First-principles data

1. LuY2O4Cl [P4/mmm]: SevenNet-0 (machine-learned potential) single-crystal elastic constant C11 165.7 GPa, single-crystal elastic constant C12 63.69 GPa, single-crystal elastic constant C13 17.79 GPa, single-crystal elastic constant C33 101.0 GPa, single-crystal elastic constant C44 -21.37 GPa
2. sodium perrhenate [I4₁/amd]: MACE-MPA-0 (machine-learned potential) single-crystal elastic constant C11 38.63 GPa, single-crystal elastic constant C12 8.52 GPa, single-crystal elastic constant C13 28.91 GPa, single-crystal elastic constant C33 44.60 GPa, single-crystal elastic constant C44 -22.65 GPa